DFT results

rev-vdW-DF2 predicts that NH2NH* → NH2N* + H* on the Mo/N-terminated β-Mo2N(001) surface (remark: not checked against measurements) has a reaction energy E_rxn, non-interacting separate adsorbates of -0.12 eV.